{"formula": "sodium tetrahydroxyzincate (Na2Zn(OH)4)", "sg": "P21/c, monoclinic", "case": "(001) slab, terminated by H (out of OH) over O, H, Na, O (out of OH) and Zn", "xc": "DFT (r2SCAN)", "specific surface energy [J/m²]": 0.39}
{"formula": "HoTl3 (100) surface", "sg": "Pm-3m, cubic", "case": "terminated by a half layer of Tl over HoTl", "xc": "DFT (r2SCAN)", "specific surface energy [J/m²]": 0.77}
{"formula": "ordered Mg0.5Zn0.5O (11-20) surface", "sg": "P3m1, trigonal", "case": "terminated by MgZnO2 over MgZnO2", "xc": "DFT (r2SCAN)", "specific surface energy [J/m²]": 1.35}
{"formula": "Cu3AsS4", "sg": "I-42m", "case": "(102) surface, ending in Cu3AsS4 over Cu3AsS4", "xc": "DFT (r2SCAN)", "specific surface energy [J/m²]": 0.35}
{"formula": "BaCa6O(PO4)4", "sg": "R-3m", "case": "(11-26) surface, ending in half a plane of O over Ca, O, half a plane of O and O", "xc": "DFT (r2SCAN)", "specific surface energy [J/m²]": 0.89}
{"formula": "HfNb2C2 (011) surface", "sg": "Immm, orthorhombic", "case": "terminated by Nb over C", "xc": "DFT (r2SCAN)", "specific surface energy [J/m²]": 2.61}
{"formula": "manganese selenophosphate (MnPSe3)", "sg": "R-3, rhombohedral", "case": "(01-12) slab, terminated by P over 2 Se", "xc": "r²SCAN+rVV10", "specific surface energy [J/m²]": 0.48}
{"formula": "SrBi3 (110) surface", "sg": "Pm-3m, cubic", "case": "terminated by a half layer of Bi over SrBi", "xc": "r²SCAN+rVV10", "specific surface energy [J/m²]": 0.61}
{"formula": "FeAl", "sg": "P4/mmm", "case": "(110) surface, ending in FeAl over FeAl", "xc": "DFT (r2SCAN)", "specific surface energy [J/m²]": 1.80}
{"formula": "BaIn2O4 (100) surface", "sg": "P21/c, monoclinic", "case": "terminated by O over BaIn", "xc": "DFT (r2SCAN)", "specific surface energy [J/m²]": 1.27}
{"formula": "Mg2TeSe", "sg": "I-42d", "case": "(110) surface, ending in Mg over TeSe", "xc": "r²SCAN+rVV10", "specific surface energy [J/m²]": 0.54}
{"formula": "CsLuCdTe3 (010) surface", "sg": "Cmcm, orthorhombic", "case": "terminated by a half layer of Cs over 2 Te", "xc": "r²SCAN+rVV10", "specific surface energy [J/m²]": 0.29}
{"formula": "Cu2ZnSiS4", "sg": "Pc", "case": "(010) surface, ending in CuZnS2 over SiS", "xc": "DFT (r2SCAN)", "specific surface energy [J/m²]": 0.37}
{"formula": "LaPt5 (10-10) surface", "sg": "P6/mmm, hexagonal", "case": "terminated by a half layer of LaPt over Pt", "xc": "DFT (r2SCAN)", "specific surface energy [J/m²]": 1.82}
{"formula": "Eu2Rh5B4 (001) surface", "sg": "Fmmm, orthorhombic", "case": "terminated by a half layer of Rh over Eu", "xc": "DFT (r2SCAN)", "specific surface energy [J/m²]": 2.22}
{"formula": "Ca2Zn3Si (010) surface", "sg": "Fmmm, orthorhombic", "case": "terminated by a half layer of CaZn2 over CaZnSi", "xc": "DFT (r2SCAN)", "specific surface energy [J/m²]": 1.25}